{"formula": "ZrN (zirconium nitride)", "sg": "#194", "case": "(10-10)-oriented surface, film thickness 8.2 Å", "xc": "DFT (PBE)", "E_vac − EF [eV]": 3.87, "expt.": "ZrN (Fm-3m): work function = 3.9 eV"}
{"formula": "ordered Sn0.2Ge0.8Te (010)", "sg": "#8", "case": "film thickness 8.4 Å", "xc": "DFT (PBEsol)", "ionization potential (IP) [eV]": 4.56}
{"formula": "As2Se3 (arsenic selenide)", "sg": "#12", "case": "two-dimensional crystal, 3-layer slab", "xc": "GLLB-SC", "calculated smallest valence-to-conduction band gap at the same k-point [eV]": 1.269, "expt.": "bulk As2Se3 (phase not stated): smallest direct gap = 2.2 eV (single crystal, optical absorption and photoconduction)"}
{"formula": "wurtzite boron phosphide (10-10)", "case": "film thickness 11.0 Å", "xc": "hybrid DFT (HSE06)", "E_vac − E_CBM [eV]": 4.21}
{"formula": "TaSiC2", "sg": "P3m1", "case": "In substituting for Ta (site 1 of 2), under +1.5% of biaxial strain in the (0001) plane (on the ordered crystal's own axes), 1 in 8", "xc": "DFT (PBEsol)", "remark": "doubtful: it includes the strain energy of another functional's geometry", "substitutional energy [eV]": 2.05}
{"formula": "ordered PbSnSe1.5S0.5", "sg": "#139", "xc": "DFT (r2SCAN)", "remark": "doubtful: the cell and its end members may not have kept one structure", "mixing energy relative to PbSnS2 and PbSnSe2 in the Pmm2 structure [meV/atom]": 9.719}
{"formula": "ordered Sn0.25Si0.75SSe", "case": "two-dimensional crystal", "xc": "DFT (r2SCAN)", "remark": "doubtful", "E_vac − E_CBM [eV]": 5.65}
{"formula": "CuPt-ordered In0.5Al0.5P (11-20)", "case": "film thickness 4.0 Å", "xc": "PBE+D3", "E_vac − E_CBM [eV]": 3.53}